We ran r²SCAN on monoclinic TbYSi2O7 (C2) and found that its density-of-states mass of conduction electrons is 0.54 m_e, its CB effective density of states at room temperature is 1e+19 cm^-3, its energy separation to the next conduction band is 0.90 eV, its hole effective mass m_p* is 3.2 m_e, its density of states effective mass of holes is 4.1 m_e and its valence-band effective DOS at room temperature is 2.1e+20 cm^-3.

When triclinic Mn3Fe2Sb(PO4)6 (P1) is calculated with r2SCAN+U, the density-of-states mass of conduction electrons is 2.2 m_e, the CB effective density of states at room temperature is 7.9e+19 cm^-3, the energy separation to the next conduction band of the same spin is 0.38 eV, the density of states effective mass of holes is 19 m_e, the valence-band effective DOS at room temperature is 2.1e+21 cm^-3 and the splitting between the top valence band and the next same-spin band is 0.35 eV.

We ran r2SCAN+rVV10 on monoclinic C8H20Cl3NPd (C2/m) and found that its density-of-states mass of conduction electrons is 11 m_e, its CB effective density of states at room temperature is 8.9e+20 cm^-3, its energy separation to the next conduction band is 0.12 eV, its density of states effective mass of holes is 21 m_e, its valence-band effective DOS at room temperature is 2.3e+21 cm^-3 and its valence-band separation E_v1 − E_v2 is 0.03 eV.

We ran r2SCAN+rVV10 on orthorhombic Sr2ZnSbAs (Cmc21) and found that its density-of-states mass of conduction electrons is 1.1 m_e, its CB effective density of states at room temperature is 3e+19 cm^-3, its energy separation to the next conduction band is 0.75 eV, its hole effective mass m_p* is 0.24 m_e, its density of states effective mass of holes is 0.32 m_e and its valence-band effective DOS at room temperature is 4.6e+18 cm^-3.

We ran r2SCAN+rVV10 on tetragonal C8H24MnN2Se10Sn4 (I-4) and found that its density-of-states mass of conduction electrons is 0.55 m_e, its CB effective density of states at room temperature is 1e+19 cm^-3, its energy separation to the next conduction band of the same spin is 0.22 eV, its hole effective mass m_p* is 11 m_e, its density of states effective mass of holes is 4.5 m_e and its valence-band effective DOS at room temperature is 2.4e+20 cm^-3.

We ran r2SCAN+U on orthorhombic CaCoSnO4 (Imma) and found that its density-of-states mass of conduction electrons is 0.40 m_e, its CB effective density of states at room temperature is 6.3e+18 cm^-3, its energy separation to the next conduction band of the same spin is 1.17 eV, its hole effective mass m_p* is 3.8 m_e, its density of states effective mass of holes is 9.5 m_e and its valence-band effective DOS at room temperature is 7.4e+20 cm^-3.

We ran r2SCAN+rVV10 on monoclinic Na2Tl3Br5 (C2/m) and found that its density-of-states mass of conduction electrons is 0.86 m_e, its CB effective density of states at room temperature is 2e+19 cm^-3, its energy separation to the next conduction band is 1.01 eV, its hole effective mass m_p* is 1.2 m_e, its density of states effective mass of holes is 1.3 m_e and its valence-band effective DOS at room temperature is 3.7e+19 cm^-3.

When monoclinic Cd2TeO5 (C2/c) is calculated with r²SCAN, the density-of-states mass of conduction electrons is 0.23 m_e, the CB effective density of states at room temperature is 2.7e+18 cm^-3, the energy separation to the next conduction band is 3.33 eV, the hole effective mass m_p* is 2.6 m_e, the density of states effective mass of holes is 3.0 m_e and the valence-band effective DOS at room temperature is 1.3e+20 cm^-3.

When triclinic C12H18N2Zn (P-1) is calculated with r2SCAN+rVV10, the density-of-states mass of conduction electrons is 8.2 m_e, the CB effective density of states at room temperature is 5.9e+20 cm^-3, the energy separation to the next conduction band is 0.13 eV, the hole effective mass m_p* is 5.3 m_e, the density of states effective mass of holes is 6.5 m_e and the valence-band effective DOS at room temperature is 4.2e+20 cm^-3.

When half-Heusler ScPdSb (F-43m) is calculated with r²SCAN, the density-of-states mass of conduction electrons is 2.6 m_e, the CB effective density of states at room temperature is 1.1e+20 cm^-3, the energy separation to the next conduction band is 0.94 eV, the hole effective mass m_p* is 0.34 m_e, the density of states effective mass of holes is 1.1 m_e and the valence-band effective DOS at room temperature is 2.8e+19 cm^-3.

When tetragonal Na5LiO2Se (P4/mmm) is calculated with r²SCAN, the density-of-states mass of conduction electrons is 0.40 m_e, the CB effective density of states at room temperature is 6.3e+18 cm^-3, the energy separation to the next conduction band is 2.85 eV, the hole effective mass m_p* is 2.3 m_e, the density of states effective mass of holes is 4.5 m_e and the valence-band effective DOS at room temperature is 2.4e+20 cm^-3.

We ran r²SCAN on monoclinic Na2NpF6 (C2) and found that its density-of-states mass of conduction electrons is 38 m_e, its CB effective density of states at room temperature is 5.8e+21 cm^-3, its energy separation to the next conduction band of the same spin is 0.00 eV, its density of states effective mass of holes is 48 m_e, its valence-band effective DOS at room temperature is 8.2e+21 cm^-3 and its splitting between the top valence band and the next same-spin band is 0.00 eV.